[GGA-PBEsol] LiScO2 (lithium scandate) (I-42d, no. 122): compression modulus = 74 GPa
[GGA-PBEsol] alpha-germanium telluride (R3m, no. 160), biaxial ε∥ = -1.6%, (10-10) plane (remark: without LO-TO splitting): highest-frequency Γ mode without LO–TO splitting = 123 cm⁻¹ [experiment: unstrained GeTe (rhombohedral, R3m): highest zone-centre phonon = 123 cm⁻¹ (A1 mode, Raman)]
[r²SCAN] SrAs2Se2S2 (P1, no. 1): mean electronic dielectric constant ε∞ = 6.677, mean long-wavelength refractive index = 2.584
[r²SCAN] PdKRb2Cl2F4 (I4/m, no. 87) (remark: doubtful: the cell and its end members may not have kept one structure): mixing energy relative to Rb2KPdF6 and Rb2KPdCl6 in the I4/m structure = 29.76 meV atom⁻¹